Simulation summary

At the r2SCAN level, a neutral Pd-on-Pt antisite in MgPtPdAg (Pmmm) (32-atom cell) shows a density of states within about 0.4 eV of the Fermi level of 0.354 states/eV per atom.
According to optB88-vdW, a neutral carbon self-interstitial in MoTa2Zr2C5 (C2/m) (30-atom supercell, referenced to the pure elements) (remark: doubtful: it includes the strain energy of another functional's geometry) has a formation energy of 3.71 eV.
According to GAM, the In3Ni(100) surface (P42/mnm) (16.9 Å thick film) has a density of states within about 0.2 eV of the Fermi level of 0.471 states/eV per atom.
According to HSEsol, AgBaO2 (Cmmm) has a volume of 16.1 Å³ per atom.
At the rMS-RPBEl level, CoIn2Te4 (C2) shows a density of states within about 0.4 eV of the Fermi level of 0.245 states/eV per atom, a spin polarisation near the Fermi level of -56.37 % and a largest spin moment on one atom of 2.131 μB.
According to PBEsol, the Cu2Ni5Ti(100) surface (I4/mmm) (9.0 Å thick film) has a surface energy of 2.46 J/m².
At the PET-MAD-S 1.6 (machine-learned potential) level, a neutral Ag vacancy in AgTeF6 (Fm-3m) (32-atom cell, from the pure elements) shows a formation energy of 0.32 eV.
At the PBE0 level, indium on the vanadium site (4-fold site) in VSc2O5 (I-4) (1/5 substitution) shows a computed gap between filled and empty levels of 0.000 eV, a net spin moment of the cell of 3 μB and a largest spin moment on one atom of 0.645 μB.
At the HSE06 level, ruthenium on the gallium site in Al2GaInP4 (Pmm2) (1/4 substitution) shows a computed gap between filled and empty levels of 0.660 eV, a net spin moment of the cell of 1 μB and a largest spin moment on one atom of 0.519 μB.
According to mBJ, a neutral vacancy on the zinc sublattice (4-fold site) in HfZn2O4 (Imma) (28 atoms per supercell) has a largest spin moment on one atom of 0.596 μB.
At the MACE-MPA-0 (machine-learned potential) level, the SnNb2Ti(110) surface (F-43m) (9.3 Å thick film) shows a surface energy of 1.58 J/m².
According to HSE06+D3(BJ), Bi substituting for Te (site 1 of 2) in In4Te2SeS (R3m) (1 in 8) (remark: doubtful) has a computed widest gap near the Fermi level of 0.457 eV, a net spin moment of the cell of 0.000 μB and a largest spin moment on one atom of 0.000 μB.
According to LDA, the ZnCd2S2Te(11-20) surface (P3m1) (6.2 Å thick film) has an ionization potential of 5.64 eV.
At the HSE06 level, the CuPd2Ta(100) surface (I4/mmm) (7.7 Å thick film) shows a work function of 4.84 eV.
At the BEEF-vdW level, the (100) surface of In4AlP3Sb2 (I-4m2) (8.6 Å film) (remark: doubtful: it includes the strain energy of another functional's geometry) shows a surface energy of 0.54 J/m².
According to HISS, the AgKCsSb(110) surface (Ama2) (5.1 Å thick film) has an ionization potential of 2.41 eV.